First-principles data

B3LYP-D4/C-PCM gives the second transition state in the aqueous cleavage of the Ge-N bond of Ge(OH)3-NH2 (a cluster model of the oxidised surface of a nitride of Ge) by HF (3 further explicit waters, etchant at 1 mol/L, associative path; at this point: Ge-N breaks) (remark: a structure keeps a stray imaginary mode) a r(Ge–N_leaving) of 2.940 Å and an absolute value of the imaginary frequency of 149 cm-1.
B3LYP-D4/C-PCM predicts that the second intermediate in the aqueous cleavage of the Ge-N bond of Ge(OH)3-NH2 (a cluster model of the oxidised surface of a nitride of Ge) by H2O2 (keeping its O-O bond) (3 further explicit waters, etchant at 1 mol/L, associative path; at this point: adduct) has a r(Ge–N_leaving) of 2.023 Å.